reaction MoHCp(CO)3* → MoCp(CO)3* + H* on Mo(110)
functional: rev-vdW-DF2
remark: this method puts whole depositions too far uphill
ΔEr (each adsorbed species calculated separately): -1.09 eV

reaction Ru(chd)(CO)3* + O* → Ru(chd)(CO)2* + CO2* on Ru(10-11), chd: 1,3-cyclohexadiene
functional: RPBE//rev-vdW-DF2
remark: this method puts whole depositions too far uphill
ΔEr (each adsorbed species calculated separately): 0.54 eV